cubic manganese gallate (MnGa$_{2}$O$_{4}$) [Fd-3m, cubic], (100) facet, slab: large by learned potential, on a structure that it relaxed and DFT didn't → CO adsorption energy from a machine learning potential (structure relaxed with that potential, not DFT) -0.48 eV
tetragonal Al2 Ru2 Ti1 (001) surface [I4/mmm, tetragonal] by learned potential, on a structure that it relaxed and DFT didn't → CO adsorption energy from a machine learning potential (structure relaxed with that potential, not DFT) -0.49 eV
orthorhombic Al2 Rh3 Ti1 (001) surface [Cmmm, orthorhombic] by learned potential, on a structure that it relaxed and DFT didn't → CO adsorption energy from a machine learning potential (structure relaxed with that potential, not DFT) -0.99 eV
orthorhombic In1 Rh1 Sn1 (100) surface [Fmmm, orthorhombic] by learned potential, on a structure that it relaxed and DFT didn't → CO adsorption energy from a machine learning potential (structure relaxed with that potential, not DFT) -1.01 eV
tetragonal Hf3 Os2 Pd2 (001) surface [I4/mmm, tetragonal], slab: large by learned potential, on a structure that it relaxed and DFT didn't → CO adsorption energy from a machine learning potential (structure relaxed with that potential, not DFT) -0.69 eV
rhombohedral C2 Mo2 Zr1 (0001) surface [R-3m, rhombohedral] by learned potential, on a structure that it relaxed and DFT didn't → CO adsorption energy from a machine learning potential (structure relaxed with that potential, not DFT) -1.79 eV
cubic Ir1 Sn2 (111) surface [Fm-3m, cubic] by learned potential, on a structure that it relaxed and DFT didn't → CO adsorption energy from a machine learning potential (structure relaxed with that potential, not DFT) -1.12 eV
tetragonal Al2 Hf2 Os3 (001) surface [I4/mmm, tetragonal], slab: large by learned potential, on a structure that it relaxed and DFT didn't → CO adsorption energy from a machine learning potential (structure relaxed with that potential, not DFT) -0.68 eV
orthorhombic Hg1 Mg2 Rh2 (010) surface [Cmcm, orthorhombic], slab: large by learned potential, on a structure that it relaxed and DFT didn't → CO adsorption energy from a machine learning potential (structure relaxed with that potential, not DFT) -0.49 eV
CsCl-type RhIn (110) surface [Pm-3m, cubic] by learned potential, on a structure that it relaxed and DFT didn't → CO adsorption energy from a machine learning potential (structure relaxed with that potential, not DFT) -1.57 eV
orthorhombic Au1 Ir1 Zr1 (001) surface [Cmcm, orthorhombic] by learned potential, on a structure that it relaxed and DFT didn't → CO adsorption energy from a machine learning potential (structure relaxed with that potential, not DFT) -1.88 eV
trigonal Al2 Hf1 N2 Ti2 (0001) surface [P-3m1, trigonal] by learned potential, on a structure that it relaxed and DFT didn't → CO adsorption energy from a machine learning potential (structure relaxed with that potential, not DFT) -0.85 eV
tetragonal Ir1 Pt2 Zr1 (111) surface [P4/mmm, tetragonal] by learned potential, on a structure that it relaxed and DFT didn't → CO adsorption energy from a machine learning potential (structure relaxed with that potential, not DFT) -2.16 eV
Ru2TiAl [Pmma], (001) surface by learned potential, on a structure that it relaxed and DFT didn't → CO adsorption energy from a machine learning potential (structure relaxed with that potential, not DFT) -1.83 eV
tetragonal Ir5 Nb3 (101) surface [I4/mmm, tetragonal] by learned potential, on a structure that it relaxed and DFT didn't → CO adsorption energy from a machine learning potential (structure relaxed with that potential, not DFT) -1.90 eV
hexagonal Co1 Ga1 Ti1 (11-21) surface [P-62m, hexagonal] by learned potential, on a structure that it relaxed and DFT didn't → CO adsorption energy from a machine learning potential (structure relaxed with that potential, not DFT) -1.84 eV